{"compound": "β-Si3N4(0001) covered with NH2 (6.0 nm⁻²) and NH (6.0 nm⁻²)", "system": "band of the symmetric C-H stretch of CH3 bonded to N (2 modes per cell) at the reacting site after the step N-Hf(NH2)(NMe2)2* + NH3 → N-Hf(NH2)2(NMe2)* + HNMe2 (earlier: Hf(NMe2)4 binds at N-H and loses NMe2 as HNMe2, then NH3 replaces the grafted group's NMe2 with NH2, releasing HNMe2), cell area 1.5 nm²", "method": "rev-vdW-DF2", "remark": "such values missed their lab check in r2SCAN+rVV10; the product may have lower forms", "intensity-weighted average harmonic wavenumber [cm-1]": 2830}
{"compound": "low-cristobalite SiO2(101) (single-silanol coverage: 4.9 nm⁻²)", "system": "band of the Mo-Cl stretch of Cl bonded to Mo (one mode per cell) at the reacting site after the step O-MoCl4* + AlMe3 → O-MoMeCl3* + AlMe2Cl (earlier: MoCl5 binds at O-H and loses Cl as HCl), cell area 1.6 nm²", "method": "rev-vdW-DF2", "remark": "such values missed their lab check in r2SCAN+rVV10; the product may have lower forms; less sure, as it couples to atoms that were held", "ν̃_harm [cm-1]": 391}
{"compound": "monoclinic hafnium oxide", "system": "Mg_Hf–S_O complex, charge +4, at a 3-fold site of O, C1 symmetry, local vibrational mode: the 2nd highest of 2", "method": "DFT-r2SCAN", "remark": "its lab check passed, but had no case like this", "ν_harm [cm-1]": 995, "ω_harm (³²S → ³⁴S at the defect S atom) [cm-1]": 988}
{"compound": "Si(100)-(2×1), with one H on each dimer atom", "system": "band of the N-C stretch of CH2 bonded to C and N (mixed with the rock of CH3 bonded to C; the higher in wavenumber of 2 such; one mode per cell) at the reacting site after the step Si-H* + Hf(NEt2)4 → Si-Hf(NEt2)3* + HNEt2, 1.2 nm² cell", "method": "rev-vdW-DF2", "remark": "the product may have lower forms", "ν̃_harm [cm-1]": 1182}